DFT results

compound & symmetry & functional & result \\
\hline
Cs$_{2}$TlYBr$_{6}$ & No. 14 & r2SCAN+rVV10 & average partial charge on cesium by Bader partitioning 0.86 e; average partial charge on thallium by Bader partitioning 0.69 e; average partial charge on yttrium by Bader partitioning 2.09 e; average partial charge on bromine by Bader partitioning -0.75 e \\
C$_{14}$H$_{12}$INTe & No. 2 & r2SCAN+rVV10 & n(Te 5s) per atom summed over filled states 1.8; barycentre of the filled part of the Te 5s band referenced to the valence band edge E$_{v}$ -10.07 eV; n(Te 5p) per atom summed over filled states 3.5; barycentre of the filled part of the Te 5p band referenced to the valence band edge E$_{v}$ -2.27 eV; n(I 5p) per atom summed over filled states 5.4; barycentre of the filled part of the I 5p band referenced to the valence band edge E$_{v}$ -1.02 eV \\
Sr$_{2}$In$_{5}$Sn$_{4}$ & No. 12 & r²SCAN & (ρλ)_max (worst transport axis) 32.4 ×10⁻¹⁶ Ω m² \\
Hg2SiF5 & Cm & r2SCAN+rVV10 & reflectance at 450 nm 36 %; reflectance at 550 nm 37 %; reflectance at 633 nm 37 %; reflectance at 650 nm 37 % \\